DFT results

When ordered Cd0.25Hg0.75Te [I-42m] is calculated with Stillinger-Weber (force field), the lowest zone-centre optic mode frequency (negative when imaginary) is 56.39 1/cm.
We ran r²SCAN on In4Sb3Bi [Amm2] (remark: without LO-TO splitting) and found that its top zone-centre optical mode is 169 1/cm.
We ran r²SCAN on Mg5S3SeTe [Imm2] and found that its lowest zone-centre optic mode frequency (negative when imaginary) is 50.37 1/cm, its ⟨ε∞⟩ is 4.170 and its long-wavelength refractive index n∞ averaged over polarisation directions is 2.042.
We ran GGA-PBEsol on Mo2GeSi3 [P4/nmm] (remark: without LO-TO splitting) and found that its top zone-centre optical mode is 424 1/cm.
We ran r²SCAN on Rb4KH5 [R-3m] and found that its theoretical density is 2.452 g/cc, its average nearest-neighbor distance ⟨dNN⟩ is 2.958 Å, its length of lattice vector a is 4.194 Å, its c lattice constant is 51.48 Å and its avg. NN distance at the Rb site (6 neighbors) is 2.987 Å.
When ordered VCoSi0.5Ge0.5 [P-4m2] is calculated with WC (remark: doubtful: it includes the strain energy of another functional's geometry), the energy of mixing ΔE_mix (reference states: VCoGe and VCoSi, both in space group F-43m) is 0.559 meV per atom.
When TiSiO4 [I-4] is calculated with r²SCAN, the volume is 20.5 Å^3/atom.
When SrCaSn2O6 [Amm2] is calculated with HSE, the maximum phonon frequency at Γ (simulation cell) is 697.1 1/cm and the energy of mixing ΔE_mix (reference states: CaSnO3 and SrSnO3, both in space group Cmcm) is 5.329 meV per atom.
We ran DFT-LDA on InGa2Al2N5 [Imm2] (remark: doubtful: it includes the strain energy of another functional's geometry) and found that its formation energy per atom is -1.04 eV/atom.
We ran r²SCAN on TaLaAs [P4/nmm] and found that its calculated bandgap is 0.00 eV.
When KNaTe [F-43m] is calculated with SevenNet-0 (machine-learned potential), the formation energy per atom is -0.98 eV/atom.
When NiPtCo4 [P6/mmm] (pressure: 12 GPa) is calculated with GGA-PBEsol, the lowest zone-centre optic mode frequency (negative when imaginary) is 49.94 1/cm.
We ran r²SCAN on Rh2Sb [P63/mmc] and found that its electronic density of states near the Fermi level (within about 0.2 eV) is 0.808 states/eV per atom, its direction-averaged Drude plasma frequency is 5.141 eV, its ωp (basal plane) is 5.548 eV, its ωp ∥ c is 4.209 eV, its ⟨ρλ⟩ (orientational average) is 11.67 10⁻¹⁶ Ω m² and its ρλ perpendicular to the c-axis is 10.58 10⁻¹⁶ Ω m².
We ran GW (G0W0@r²SCAN) on Ba2AuO2F [R-3m] and found that its calculated minimum vertical band gap is 3.617 eV.
When Mg6Pd2Cu [P-3m1] is calculated with HSE, the volume is 17.7 Å^3/atom.
When PbRhNb [F-43m] is calculated with PBEsol on HSE06 bands+SOC, the electron mobility averaged over all directions at 300 K is 482.8 cm²/(V s).